WMo3Se2Te6 in Cm, neutral Se vacancy (site 1 of 2), 24-atom cell by HSE06 -> calculated gap between filled and empty levels 0.174 eV
orthorhombic Pb<sub>4</sub>Se<sub>3</sub>Te in Imm2 by WC -> calculated gap between filled and empty levels 0.015 eV
monoclinic SrWF<sub>5</sub> in C2/c, O substituting for F (site 3 of 3), 1 in every 20 substituted by BEEF-vdW -> calculated gap between filled and empty levels 0.000 eV
trigonal SrGeV<sub>2</sub>O<sub>8</sub> in P-3, neutral vanadium monovacancy, periodic cell with 36 atoms by PBEsol -> calculated gap between filled and empty levels 0.711 eV
monoclinic Ga<sub>3</sub>Al<sub>2</sub>N<sub>4</sub>P in Cm, Mg substituting for Al (site 1 of 2), 1 in every 6 substituted by RS-DDH -> calculated gap between filled and empty levels 0.000 eV
AlB4N5 in I-4, neutral N vacancy (3-fold site), 30-atom cell by DD-RSH-CAM -> calculated gap between filled and empty levels 2.381 eV, net spin moment of the cell 1 μB, largest spin moment on one atom 0.236 μB
hexagonal LuCuO<sub>2</sub> in P6<sub>3</sub>/mmc, Hf substituting for Lu, 1 in every 8 substituted by PBEsol -> calculated gap between filled and empty levels 0.000 eV
Ga5AlN4As2 in Cm by HSE06 -> calculated gap between filled and empty levels 0.000 eV
Li6CuB4O10 in P1, neutral oxygen vacancy (site 9 of 10), periodic cell with 42 atoms by DSH -> calculated gap between filled and empty levels 2.532 eV, net spin moment of the cell 0.000 μB, largest spin moment on one atom 0.699 μB
triclinic BeHg<sub>2</sub>Te<sub>3</sub> in P1, Al substituting for Hg (site 2 of 4), 1 in every 8 substituted by LDA -> calculated gap between filled and empty levels 0.000 eV
rhombohedral InAlAsSb in R3m, Ga substituting for Al, 1 in every 7 substituted by TPSS -> calculated gap between filled and empty levels 0.136 eV
tetragonal MgTa<sub>2</sub>O<sub>6</sub> in P4<sub>2</sub>/mnm, Re substituting for Ta, 1 in every 8 substituted by HSE06 -> calculated gap between filled and empty levels 1.369 eV, net spin moment of the cell 2 μB, largest spin moment on one atom 1.142 μB